Calculated properties

When the Ir(C2H4)2(acac)/O2 thermal ALD process for Ir on Ir(211) (doses: 10 Pa for 2 s then 100 Pa for 10 s, with 5 s purges, acac: acetylacetonate) is calculated with a mean-field microkinetic model on rev-vdW-DF2 (worse than guessing on published processes) (remark: this model missed its lab check; every site acts as a step edge in the model; the model has no sink for the precursor's carbon, so any that stays limits growth; crowding rests on a rough rule; self-limited growth), the net Ir loading per cycle at T = 200 °C is 1.1 atoms/nm² and the net Ir loading per cycle at T = 300 °C is 3.3 atoms/nm².